Simulation summary

PBEsol predicts that orthorhombic MgSiN2 in Pna21 (-1% biaxial strain in the (010) plane) has a longest distance from Mg to its first shell of neighbours of 2.113 Å and a strain normal to the (010) plane of 0.906 %.

PBE predicts that MgZn5O6 in Cm (+1.2% uniaxial strain along [100]) has a longest distance from Mg to its first shell of neighbours of 1.999 Å and a mean transverse strain of -0.413 %.

r2SCAN gives SnMgSiGeN4 in Cm (+1% biaxial strain in the (001) plane) a longest distance from Mg to its first shell of neighbours of 2.133 Å and a strain normal to the (001) plane of -0.537 %.

r2SCAN gives MgMo$_{4}$Al in C2/m (+2.4% biaxial strain in the (001) plane) a longest distance from Mg to its first shell of neighbours of 3.335 Å and a strain normal to the (001) plane of -2.197 %.